[DFT (PBEsol)] Zr3Pt3ZnGa2 (Amm2) (remark: doubtful: the cell and its end members may not have kept one structure): enthalpy of mixing ΔH_mix from the P-62m end members ZrPtGa and ZrPtZn = -4.835 meV atom⁻¹